DFT results

Task: estimate the HSE06 result for Sr2Mn4Si3Ge (Amm2) (at 2 GPa).
Answer: magnetic moment per atom 1.39 μB per atom

Q: What does r2SCAN give for HfV2Te4 (No. 12) (remark: not the ground state)?
A: The magnetic moment per atom is 0.73 μB per atom.

Q: What does HSE06 give for NiMoCl6 (No. 148)?
A: The magnetic moment per atom is 0.00 μB per atom.

Task: estimate the r2SCAN result for Hf4Ir2Co (No. 166).
Answer: magnetic moment per atom 0.16 μB per atom